Calculated properties

Q: What does r2SCAN+rVV10 give for the reaction Ge-H* + PH2(tBu) → Ge-PH(tBu)* + H2 (PH2(tBu) = (tert-butyl)phosphine) on Ge(100)-(2×1), with one H on each dimer atom (1.28 nm² cell)?
A: The H-H distance at the transition state (a bond that the reaction forms) is 1.09 Å, the P-Ge distance at the transition state (a bond that the reaction forms) is 2.61 Å, the Ge-H distance at the transition state (a bond that the reaction breaks) is 1.86 Å, the P-H distance at the transition state (a bond that the reaction breaks) is 1.60 Å and the lower bound on the transition state's imaginary frequency is 1176 cm-1.